r²SCAN predicts that the (001) surface plane of orthorhombic TaNb2B4 (Immm) (terminated by Nb over B) has a vertical relaxation of surface niobium (negative towards the centre of the slab) of -0.06 Å.

r²SCAN with HSE06 band edges gives a C_i center in monoclinic HfO2 (remark: further charges may be stable) a zero-phonon line for hole capture in charge state +1 of 3.30 eV, a lattice reorganization energy λ (h⁺ capture, initial q = +1) of 1.52 eV, a PL band maximum ħω_max for radiative capture of a VBM hole in charge state +1 of 1.78 eV and a free-to-bound emission linewidth at 300 K (hole capture in charge state +1) of 0.84 eV.